Computed values

Crystal & Space group & Theory & Ge-site bond length averaged over the 12 nearest neighbours [Å] \\
\hline
Ca$_{3}$La$_{6}$BC$_{2}$Ge$_{3}$ & C2/m & r2SCAN & 3.611 \\
CoNiGe$_{2}$ & P2$_{1}$/m & r2SCAN & 2.687 \\